Simulation summary

Within DFT-PBE, hexagonal La-Ru-Ga compound LaRu2Ga3 [#191] is found to have an E_f of -0.41 eV/atom.